First-principles data

Free carriers (electrons) in cubic strontium stannate (space group Pm-3m, No. 221) was studied in HSE06 with spin–orbit coupling, where its thermopower S with 1e+18 carriers/cm³ at 900 K equals -448 uV/K, its thermopower S with 1e+19 carriers/cm³ at 900 K equals -255 uV/K and its thermopower S with 1e+20 carriers/cm³ at 900 K equals -95 uV/K.

Free carriers (electrons) in KLiPO₃F·H₂O (space group P2₁/c, No. 14) was studied in r²SCAN with spin–orbit coupling, where its thermopower S with 1e+18 carriers/cm³ at 900 K equals -558 uV/K, its thermopower S with 1e+19 carriers/cm³ at 900 K equals -361 uV/K and its thermopower S with 1e+20 carriers/cm³ at 900 K equals -174 uV/K.

Holes in SrCaMgF6 (space group P-31c) was studied in HSE06 with spin–orbit coupling (remark: The holes are so heavy that they may hop rather than move in bands, which the calculation assumes), where its thermopower S with 1e+18 carriers/cm³ at 900 K equals 924 uV/K, its thermopower S with 1e+19 carriers/cm³ at 900 K equals 726 uV/K, its thermopower S with 1e+20 carriers/cm³ at 900 K equals 527 uV/K and its thermopower S with 1e+21 carriers/cm³ at 900 K equals 328 uV/K.

Within r²SCAN with spin–orbit coupling, electrons in Cd4OF6 (space group P42/nmc) is found to have a thermopower S with 1e+18 carriers/cm³ at 900 K of -510 uV/K, a thermopower S with 1e+19 carriers/cm³ at 900 K of -314 uV/K and a thermopower S with 1e+20 carriers/cm³ at 900 K of -137 uV/K.